{"formula": "orthorhombic I3 Pb1 Tl1", "sg": "Cmcm", "xc": "PBE", "one-third of the trace of the high-frequency dielectric tensor": 6.191, "mean long-wavelength refractive index": 2.488}